Computed values

KNiSnS3 (P21/m) by r2SCAN => energy of formation -0.7 eV/atom
KNpH2Br8 (P-1) by r²SCAN+rVV10 => energy of formation -1.1 eV/atom
SrIn2Sn6 (Cmmm, no. 65) by r2SCAN => energy of formation 0.0 eV/atom
Ti2MoPt (P4/mmm, no. 123) by r2SCAN => energy of formation -0.7 eV/atom
Ca2MnRh4Sb3 (P-4m2, no. 115) by r2SCAN => energy of formation -0.7 eV/atom
CmTeF (P4/nmm, no. 129) by r2SCAN => energy of formation -2.7 eV/atom
Na16Ba6N (Im-3m, no. 229) by r2SCAN => energy of formation -0.1 eV/atom
NbRu2Cu (P4/mmm) by r2SCAN => energy of formation -0.1 eV/atom
RbInBr2 (Pmmn, no. 59) by r²SCAN+rVV10 => energy of formation -1.3 eV/atom
Sc4InN2S (P-6m2, no. 187) by r2SCAN => energy of formation -1.7 eV/atom
PoO(SeO3) (Ima2, no. 46) by r2SCAN => energy of formation -1.0 eV/atom
Cs2LiTmBr6 (Fm-3m, no. 225) by r²SCAN+rVV10 => energy of formation -2.1 eV/atom